First-principles data

With r²SCAN, we obtain for tetragonal Sc2SiS (I41/amd) (spin-orbit: if heavy) a minimum over directions of the phonon-limited resistivity ρ at 300 K (r2SCAN, with SOC correction if any) of 23.10 micro-ohm cm, a resistivity along the most resistive direction divided by that along the least resistive (r²SCAN, any spin-orbit correction included) of 1.01, a phonon contribution to the resistivity at 77 K from Ziman's formula with the r2SCAN functional and any spin-orbit coupling (SOC) correction of 1.75 micro-ohm cm, a temperature coefficient of the phonon-limited resistivity at 300 K (r2SCAN, with any spin-orbit correction) of 0.418 % per K, a Drude relaxation time at 300 K (r2SCAN, with any spin-orbit correction) of 32.0 fs and a Drude plasma frequency calculated with r2SCAN of 2.56 eV. With r²SCAN, we obtain for orthorhombic NbGaSi (Fdd2) (spin-orbit: if heavy) a minimum over directions of the phonon-limited resistivity ρ at 300 K (r2SCAN, with SOC correction if any) of 20.48 micro-ohm cm, a resistivity along the most resistive direction divided by that along the least resistive (r²SCAN, any spin-orbit correction included) of 1.02, a phonon contribution to the resistivity at 77 K from Ziman's formula with the r2SCAN functional and any spin-orbit coupling (SOC) correction of 2.48 micro-ohm cm, a temperature coefficient of the phonon-limited resistivity at 300 K (r2SCAN, with any spin-orbit correction) of 0.381 % per K, a Drude relaxation time at 300 K (r2SCAN, with any spin-orbit correction) of 12.3 fs and a plasma frequency ωp (r²SCAN, with any spin-orbit correction) of 4.38 eV. Calculations on tetragonal ScTi4N4 (I4/m) (spin-orbit: if heavy) with r²SCAN yield a minimum over directions of the phonon-limited resistivity ρ at 300 K (r2SCAN, with SOC correction if any) of 16.50 micro-ohm cm, a resistivity along the most resistive direction divided by that along the least resistive (r²SCAN, any spin-orbit correction included) of 1.91, an electron-phonon resistivity at 77 K in the Ziman approximation of 1.16 micro-ohm cm, a temperature coefficient of the phonon-limited resistivity at 300 K (r2SCAN, with any spin-orbit correction) of 0.484 % per K, a Drude relaxation time at 300 K (r2SCAN, with any spin-orbit correction) of 14.4 fs and a plasma frequency ωp (r²SCAN, with any spin-orbit correction) of 3.75 eV. Calculations on monoclinic Ti2NiSi2 (C2/m) with r²SCAN yield a minimum over directions of the phonon-limited resistivity ρ at 300 K (r2SCAN, with SOC correction if any) of 70.43 micro-ohm cm. With r²SCAN, we obtain for cubic FeRuSi2 (Fm-3m) (spin-orbit: if heavy) a minimum over directions of the phonon-limited resistivity ρ at 300 K (r2SCAN, with SOC correction if any) of 6.01 micro-ohm cm, a resistivity along the most resistive direction divided by that along the least resistive (r²SCAN, any spin-orbit correction included) of 1.00, a phonon contribution to the resistivity at 77 K from Ziman's formula with the r2SCAN functional and any spin-orbit coupling (SOC) correction of 0.87 micro-ohm cm, a temperature coefficient of the phonon-limited resistivity at 300 K (r2SCAN, with any spin-orbit correction) of 0.382 % per K, a Drude relaxation time at 300 K (r2SCAN, with any spin-orbit correction) of 45.1 fs and a plasma frequency ωp (r²SCAN, with any spin-orbit correction) of 4.25 eV. With r²SCAN, we obtain for hexagonal Nb5SeS4 (P-6m2) (spin-orbit: if heavy) a minimum over directions of the phonon-limited resistivity ρ at 300 K (r2SCAN, with SOC correction if any) of 21.62 micro-ohm cm, a resistivity along the most resistive direction divided by that along the least resistive (r²SCAN, any spin-orbit correction included) of 1.43, a phonon contribution to the resistivity at 77 K from Ziman's formula with the r2SCAN functional and any spin-orbit coupling (SOC) correction of 3.45 micro-ohm cm, a temperature coefficient of the phonon-limited resistivity at 300 K (r2SCAN, with any spin-orbit correction) of 0.381 % per K, a Drude relaxation time at 300 K (r2SCAN, with any spin-orbit correction) of 6.4 fs and a plasma frequency ωp (r²SCAN, with any spin-orbit correction) of 5.32 eV. Calculations on tetragonal Al4Si (I4/m) with r²SCAN yield a minimum over directions of the phonon-limited resistivity ρ at 300 K (r2SCAN, with SOC correction if any) of 4.99 micro-ohm cm.